DFT results

| Formula | Case | Theory | Remark | Rice-Wang embrittlement energy per solute atom, signed negative for embrittlers and positive for cohesion enhancers, solute at its lowest-energy site on either fracture surface [eV] | Change in the Griffith work of interfacial separation due to the solute (most stable site on either fracture surface) [J m⁻²] |
|---|---|---|---|---|---|
| bcc W symmetric tilt Σ9 (221)/[1-10] GB with Ti solute | one segregated atom for every 0.90 nm² of boundary | r²SCAN | only its sign was checked against measurements | -0.58 | -0.10 |